Sc6RuP2 [P-62m] by PET-OMat-S (machine-learned potential) -> ΔEf -0.84 eV/atom